Simulation summary

When ordered Hf0.5Ti2.5CN (space group C2, monoclinic) is calculated with r2SCAN, the cell parameter a is 9.167 angstrom, the b-axis length is 5.321 angstrom, the lattice constant c is 5.854 angstrom, the theoretical density is 6.482 g/cm3, the average nearest-neighbor distance is 2.112 angstrom and the angle between the a and c axes of the conventional cell is 122.5 degrees. When ordered HfVSi1.5Ge0.5 (space group Pm, monoclinic) is calculated with r2SCAN, the cell parameter a is 5.045 angstrom, the b-axis length is 3.637 angstrom, the lattice constant c is 7.106 angstrom, the theoretical density is 8.312 g/cm3, the average nearest-neighbor distance is 2.498 angstrom and the angle between the a and c axes of the conventional cell is 109.4 degrees. We ran PBE on tetragonal perovskite SRO (space group I4/mcm, tetragonal) (+3% uniaxial strain along [110]) and found that its cell parameter a is 5.631 angstrom, its lattice constant c is 7.965 angstrom, its theoretical density is 6.229 g/cm3, its average nearest-neighbor distance is 2.119 angstrom, its shortest O nearest-neighbour distance is 1.989 angstrom and its longest center-to-vertex distance in the O coordination polyhedron is 2.053 angstrom. As measured, unstrained SrRuO3 (orthorhombic, Pnma) has a density of 6.484 g/cm³. We ran PBE+U on GdCr2Cu4Ge6 (space group Cmm2, orthorhombic) and found that its cell parameter a is 5.168 angstrom, its b-axis length is 9.201 angstrom and its lattice constant c is 8.311 angstrom. When Zr5CN4 (space group C2/m, monoclinic) (-0.8% biaxial strain in the (100) plane) is calculated with r2SCAN, the cell parameter a is 10.86 angstrom, the b-axis length is 3.236 angstrom, the lattice constant c is 7.932 angstrom, the theoretical density is 7.163 g/cm3, the average nearest-neighbor distance is 2.277 angstrom and the shortest Zr nearest-neighbour distance is 2.271 angstrom. We ran PBE on a sheet of TiSnS4 and found that its cell parameter a is 3.552 angstrom, its b-axis length is 6.306 angstrom, its average nearest-neighbor distance is 2.485 angstrom, its thickness excluding van der Waals radii is 2.902 angstrom, its shortest S nearest-neighbour distance is 2.454 angstrom and its longest center-to-vertex distance in the S coordination polyhedron is 2.627 angstrom. When In2SbAsSeTe5 (space group Pm, monoclinic) (+1% biaxial strain in the (001) plane) is calculated with PBE+D3(BJ), the cell parameter a is 7.258 angstrom, the b-axis length is 4.207 angstrom, the lattice constant c is 9.771 angstrom, the theoretical density is 6.576 g/cm3, the average nearest-neighbor distance is 2.900 angstrom and the shortest Te nearest-neighbour distance is 2.788 angstrom. We ran PBE+U on Mg8GdNi4 (space group I4/mmm) and found that its cell parameter a is 9.255 angstrom and its lattice constant c is 5.368 angstrom.